PBEsol predicts that the (100) surface plane of Cs₂MnF₂Cl₄ [I4/mmm] (film thickness 13.8 Å) has a magnetic moment per atom of 0.33 Bohr magnetons per atom.
HSE06 gives LaAl₂Sn₂ [Fmmm] a DOS within ~0.4 eV of E_F of 0.576 states/eV per atom.
MACE-MPA-0 (machine-learned potential) gives Ir₃Zn [P6̄m2] a mean atomic volume of 14.4 Å³ per atom.
BEEF-vdW gives the (111) surface plane of Ca₂Rh₆B [Fm3̄m] (film thickness 14.0 Å) (remark: doubtful: it includes the strain energy of another functional's geometry) a specific surface energy of 1.45 J/m².
r²SCAN+D3(BJ) gives HfVSe₃Te [Cm] (remark: doubtful: it includes the strain energy of another functional's geometry) a formation energy of -1.02 eV/atom.
PBEsol predicts that Li_Cu in CuNi₂TeO₆ [R3] (substituted fraction x = 1/4) has a DOS within ~0.4 eV of E_F of 0.426 states/eV per atom, a spin polarisation in the vicinity of the Fermi level of -55.97 %, a net spin magnetization integrated over the cell of 4 μ_B and a largest single-site spin moment (m_max) of 1.407 μ_B.
LDA predicts that Cᵢ⁰ in ordered Sn₀.₁₂₅Si₀.₈₇₅C [C2] (48-atom cell, chemical potentials of the pure elements) (remark: doubtful: it includes the strain energy of another functional's geometry) has a defect formation enthalpy ΔH_f of 5.70 eV.
HSE06 predicts that ZnCP₂ [I4̄2d] has a ρ_calc of 2.326 g cm⁻³, a mean nearest-neighbour (NN) spacing of 1.819 Å, a lattice parameter a of 11.20 Å, a c-axis lattice parameter of 6.350 Å and an average nearest-neighbor distance for phosphorus atoms of 1.623 Å.
rSCAN gives ordered Sr₀.₅Ca₀.₅ZrO₃ [Pmn2₁] a median of the optical transition energies of 8.820 eV.
PBEsol gives Ca₈Y₁₅PbO₃₂ [R3̄m] a largest single-site spin moment (m_max) of 0.188 μ_B.
PET-OMat-S (machine-learned potential) predicts that ordered NbW₁.₅Mo₀.₅C₃ [Pmm2] has a B_0 of 334 GPa.
TM predicts that Au substituting for Cu in Y2Rh3Cu [R-3m] (25% Au) has a DOS within ~0.4 eV of E_F of 0.761 states/eV per atom.
HSE06 predicts that Fᵢ⁰ in BaLa₂S₄ [Cmcm] (28-atom cell, chemical potentials of the pure elements) (remark: doubtful: it includes the strain energy of another functional's geometry) has a defect formation enthalpy ΔH_f of -1.62 eV.
v2-sregTM gives I_S (next to 1 Mo and 2 Nb) in NbMo₂ReS₈ [Pmm2] (substituted fraction x = 1/16) a DOS within ~0.4 eV of E_F of 0.320 states/eV per atom.
r²SCAN+rVV10 gives La₃Cu₄P₄O₂ [I4/mmm] (remark: doubtful: it includes the strain energy of another functional's geometry) a formation energy of -1.59 eV/atom.
PBEsol predicts that ordered In₀.₅Al₀.₅P [Cm] has a formation energy of -0.38 eV/atom.